Calculated properties

gas-phase reaction In(NEtMe)3 → In(NHMe)(NEtMe)2 + C2H4 by transition-state theory on PBE0-D3(BJ) (remark: not checked against measurements) → lg(k∞/s⁻¹) at T = 200 °C -14.3, lg(k∞/s⁻¹) at T = 300 °C -9.5, lg(k∞/s⁻¹) at T = 400 °C -6.1
gas-phase reaction TeH(NMe2) → Te + HNMe2 by transition-state theory on CCSD(T)//PBE0-D3(BJ) (remark: not checked against measurements; the products need a change of spin) → lg(k∞/s⁻¹) at T = 200 °C -1.8, lg(k∞/s⁻¹) at T = 300 °C 0.8, lg(k∞/s⁻¹) at T = 400 °C 2.6
gas-phase reaction BH2(NMe2) → BH3 + MeN=CH2 by transition-state theory on ωB97M(2)//ωB97M-V (remark: not checked against measurements; the saddle lies below the separated products) → lg(k∞/s⁻¹) at T = 200 °C -12.3, lg(k∞/s⁻¹) at T = 300 °C -7.7, lg(k∞/s⁻¹) at T = 400 °C -4.5
gas-phase reaction InH2(NHMe) → InH3 + HN=CH2 by transition-state theory on ωB97M-V//PBE0-D3(BJ) (remark: not checked against measurements) → lg(k∞/s⁻¹) at T = 200 °C -3.2, lg(k∞/s⁻¹) at T = 300 °C -0.4, lg(k∞/s⁻¹) at T = 400 °C 1.6
gas-phase reaction SnH3(SMe) → SnH2 + MeSH by transition-state theory on r2SCAN-D4//PBE0-D3(BJ) (remark: not checked against measurements) → lg(k∞/s⁻¹) at T = 200 °C -3.7, lg(k∞/s⁻¹) at T = 300 °C -0.7, lg(k∞/s⁻¹) at T = 400 °C 1.4
gas-phase reaction ZnH(iBu) → ZnH2 + Me2C=CH2 by transition-state theory on ωB97M-V//PBE0-D3(BJ) (remark: not checked against measurements) → lg(k∞/s⁻¹) at T = 200 °C -5.9, lg(k∞/s⁻¹) at T = 300 °C -2.6, lg(k∞/s⁻¹) at T = 400 °C -0.2
gas-phase reaction AsH2(NHMe) → AsH + MeNH2 by transition-state theory on PBE0-D3(BJ) (remark: not checked against measurements; the products need a change of spin) → lg(k∞/s⁻¹) at T = 200 °C -7.0, lg(k∞/s⁻¹) at T = 300 °C -3.4, lg(k∞/s⁻¹) at T = 400 °C -0.9
gas-phase reaction NiHBr → Ni + HBr by transition-state theory on PBE0-D3(BJ) (remark: not checked against measurements; the saddle lies below the separated products; a ground state's spin is unsure) → lg(k∞/s⁻¹) at T = 200 °C -6.0, lg(k∞/s⁻¹) at T = 300 °C -2.4, lg(k∞/s⁻¹) at T = 400 °C 0.1